{"compound": "silicon-doped tetragonal-phase HfO₂ (P42/nmc), doping level 6.25% of cation sites", "system": "film constrained in plane to the (111) net of the polar phase, biaxially strained by +2%, own lowest-energy orientation, alloy modeled by one Hf₃₀Si₂O₆₄ SQS", "method": "r2SCAN+rVV10", "remark": "the tetragonal cell is distorted, and is tetragonal only on average", "Q_Bader(Si), mean [e]": 3.31, "Q_Bader(Hf), mean [e]": 2.73, "Q_Bader(O), mean [e]": -1.39}
{"compound": "tetragonal (P42/nmc) ZrO2 with Si on 6.25% of the cation sites, with the dopants filling adjacent cation planes in turn, normal to the polar phase's c axis", "system": "stress-free, Zr30Si2O64 cell", "method": "r2SCAN+rVV10", "Q_Bader(Si), mean [e]": 3.31, "Q_Bader(Zr), mean [e]": 2.70, "Q_Bader(O), mean [e]": -1.37}